First-principles data

When diffusion of the interstitial F along the (112)[1-10] symmetric tilt grain boundary in θ-CuAl2 is calculated with RPBE (remark: not checked against measurements), the barrier height for diffusive migration along [1-10] is 1.38 eV, the barrier height for diffusive migration along [11-1] is 1.25 eV, the minimum migration barrier over directions, relative to the bulk value is 0.98 eV and the migration barrier in the easiest direction minus the bulk's, plus the segregation energy is 0.70 eV.

We ran rev-vdW-DF2 with HSE06 band edges on Ni on Al's site in GaAlSb2 (P-4m2) (an ordered alloy, with the pure elements as reservoirs) (remark: not checked against measurements) and found that its formation energy with the Fermi level at midgap is 1.38 eV and its favoured charge state with the Fermi energy at the middle of the band gap is -1 e.

We ran rev-vdW-DF2 with HSE06 band edges on I on Sb's site in zinc-blende GaSb (F-43m) (with the pure elements as reservoirs) (remark: an unsure finite-size correction; not checked against measurements) and found that its formation energy with the Fermi level at midgap is 1.27 eV and its favoured charge state with the Fermi energy at the middle of the band gap is 2 e.

When an O atom (neighbours In at 2.08 Å (which has 5 O), In at 2.09 Å (5 O), In at 2.13 Å (5 O); 2.63 Å from the defect) at an O vacancy holding one H (charge +1; as H on metal; the missing O was bonded to 3 In and 1 Zn; nearest metals In at 2.1 Å, In at 2.2 Å, In at 2.5 Å, Zn at 2.7 Å and In at 3.6 Å) in amorphous In-Zn mixed oxide with a molar In-to-Zn ratio of 2:1 is calculated with HSE06 on r²SCAN geometries (remark: such values missed their lab check; a learned potential made the glass; includes a lasting rearrangement of the glass), the nuclear quadrupole coupling constant C_Q of ¹⁷O is 4.83 MHz and the electric-field-gradient (EFG) asymmetry η is 0.38.